ordered SnTe₀.₂₅S₁.₇₅ [P3m1], ε_biax = +3% in the (0001) plane, all other strains zero; HISS; average electron effective mass 0.48 m_e
AtBr₂F [Cmc2₁]; TASK; average electron effective mass 1.04 m_e
La₂WO₆ [C2/m]; r²SCAN; average electron effective mass 2.64 m_e
MnH₁₂TeO₉ [R3], under 3 GPa pressure; HSE; average electron effective mass 1.59 m_e
KNaBeGeCl₆ [R3]; r²SCAN; average electron effective mass 1.52 m_e
6H-Ba₃SrTa₂O₉, (0001) in-plane biaxial strain of +1.6%; GGA-PBEsol; average electron effective mass 1.14 m_e
Sr₂Ca₂Sb₂Se [I4/mmm], in the unit cell of Sr₂Ca₂Sb₂S; BEEF-vdW; average electron effective mass 0.28 m_e
LaLiCdAs₂ [P3m1], (0001) in-plane biaxial strain of -1.5%; SCAN; average electron effective mass 0.44 m_e
hafnium trisulphide (HfS₃) [P2₁/m], uniaxially strained by -1.5% along [100]; DFT-LDA; average electron effective mass 0.59 m_e
La₃CuGeS₇ [P6₃], in the unit cell of La₃CuPbS₇; HSE; average electron effective mass 0.88 m_e
WMoS₃Se, 2D sheet, uniaxial strain εyy = +2%, y in-plane and ⊥ shortest lattice vector; optB86b-vdW; average electron effective mass 0.39 m_e
Cu₂MgGeSe₄ [I-4]; DFT-LDA (remark: doubtful: the gap is so narrow that the bands may be inverted); average electron effective mass 0.05 m_e
CsRbBi₂O₅ [P1]; MS-PBEl (remark: doubtful); average electron effective mass 1.35 m_e
C₅H₁₂Cl₂N₄OZn [P-1], under 1.5 GPa pressure; DFT-LDA; average electron effective mass 2.67 m_e
Mg₂In₂O₅ [P6₃/mmc]; HSE12s; average electron effective mass 0.31 m_e
C₈H₆BrN₃O₂ [P-1], (001) in-plane biaxial strain of +2.4%; r2SCAN+D3(BJ) (remark: doubtful); average electron effective mass 5.78 m_e
ZnYGaSe2Te2 [C2]; HSE; average electron effective mass 0.46 m_e
C₃H₅N₉ [P-1], (001) in-plane biaxial strain of +1%; r²SCAN; average electron effective mass 2.41 m_e
ordered Ga₀.₅Al₀.₅Te [P-6m2]; r2SCAN+D3(BJ); average electron effective mass 0.40 m_e
ScAg3As2O8 [C2/m]; GGA-PBEsol; average electron effective mass 0.36 m_e
zinc-blende beryllium selenide, (111) in-plane biaxial strain of -1%; WC; average electron effective mass 0.33 m_e
HfSn3S7Se [R3m]; r²SCAN; average electron effective mass 0.42 m_e
TeSO₄ [C2/c], under 4 GPa pressure; r2SCAN+D3(BJ) (remark: doubtful); average electron effective mass 1.18 m_e
Na3TeF [Pm-3m], +0.5% biaxial strain in the (001) plane; HSE; average electron effective mass 0.25 m_e
BaCaRuInO₆ [F-43m]; r²SCAN (remark: not the ground state); average electron effective mass 1.67 m_e
C₆Cl₂N₂S₄ [P2₁/c], (001) in-plane biaxial strain of +2.4%; DFT-LDA (remark: doubtful); average electron effective mass 1.98 m_e
NaPb2F5 [I4/mmm]; DFT-LDA; average electron effective mass 0.65 m_e
lutetium(III) fluoride (LuF₃) [Pmmn], in the unit cell of LaF₃; HSE; average electron effective mass 0.50 m_e
C18H8N4O2 [C2/m], at 1.5 GPa; rVV10 (remark: doubtful); average electron effective mass 1.23 m_e
cubic rubidium trifluorocadmate; r²SCAN; average electron effective mass 0.45 m_e
arsenic monoselenide (AsSe) [P2₁/c], under uniaxial strain of +2% in the [010] direction, other dimensions fixed; rev-vdW-DF2; average electron effective mass 0.54 m_e
Ca₄Ti₃O₁₀ [I4/mmm]; SCAN; average electron effective mass 0.63 m_e